DFT results

PBEsol run on monoclinic CaNaAuGeS4 in #5, ε_biax = -4.5% in the (010) plane finished: conduction-band effective mass = 0.51 mₑ
r2SCAN run on InGaAsSb in P4/mmm finished: electronic density of states near the Fermi level (within about 0.2 eV) = 0.545 states/eV per atom, mean Fermi speed = 8.186 10⁵ m/s
optPBE-vdW run on rhombohedral LiCa2AgCl6 in #146, +2% biaxial strain parallel to (0001), zero out-of-plane strain finished: conduction-band effective mass = 0.55 mₑ
r2SCAN run on ZrSiS4 in I41/a finished: conduction-band effective mass = 0.47 mₑ